First-principles data

## MnTaO4 in I41md
r²SCAN+U results
largest atom-resolved magnetic moment: 3.41 Bohr magnetons
magnetization: 0.69 T
ferromagnetic stabilization energy relative to the lowest competing magnetic order: 14 meV per magnetic atom

## CoRu2S6 in P63/mcm
r²SCAN+rVV10 results
enthalpy of formation: -0.35 eV/atom

## TiGeNOF9 in #19
r2SCAN results
net magnetization: 0.00 μ_B/atom

## dinickel boride in #180
r2SCAN results
modulus of rigidity (G): 107.4 GPa
E: 286 GPa

## CaFe4V2O12 in #160
r²SCAN+U results
modulus of rigidity (G): 46 GPa
E: 124 GPa

## YMo2N3 in #147
r2SCAN results
theoretical density: 7.32 g/cm3
decomposition energy (negative if stable): 34 meV per atom
atomization energy per atom: 5.98 eV/atom
N(EF): 0.11 per eV per atom

## BaS3O9 in #44
HSE06 results
theoretical bandgap: 4.01 eV

## MoMnSb2 in P-3m1
r²SCAN+rVV10 results
remark: the magnetic order is undecided
net magnetization: 0.00 μ_B/atom

## Rb2(NH2)Cl in P21/m
r²SCAN+rVV10 results
volume per atom: 21.3 A^3/atom

## Mg3In2Si3O12 in #230
r2SCAN results
net magnetization: 0.00 μ_B/atom

## Te2Se2O3 in #2
r²SCAN+rVV10 results
net magnetization: 0.00 μ_B/atom

## PtO(NO3)2 in #67
r²SCAN+rVV10 results
volume per atom: 12.5 A^3/atom

## Cs2ZnMn2TeF6 in #20
r2SCAN results
net magnetization: 0.00 μ_B/atom

## YMoN2 in Pnma
r2SCAN results
theoretical density: 7.37 g/cm3
decomposition energy (negative if stable): -60 meV per atom
atomization energy per atom: 6.14 eV/atom
N(EF): 0.08 per eV per atom

## Ba2(VO)3(PF6)F12 in #155, spin-restricted
HSE06 results
theoretical Eg^dir: 5.85 eV
theoretical density: 1.24 g/cm3

## YPtSn in #62
r2SCAN results
volume per atom: 21.8 A^3/atom